Calculated properties

With r2SCAN on HSE06 geometries, we obtain for O_{i}–F_{i} in c-silicon (charge 0, spin 1/2, about Cs symmetry, nucleus: Si with 4 Si at 2.31 to 2.37 Å and 1 F at 2.49 Å, 2.33 Å from the atom with the most spin) (remark: this charge is never the stable one; the isotropic part lacks core polarization) a ²⁹Si isotropic hf coupling (Axx + Ayy + Azz)/3 of -52.8 MHz and a b(²⁹Si) (A∥ = a + 2b) of -1.98 MHz.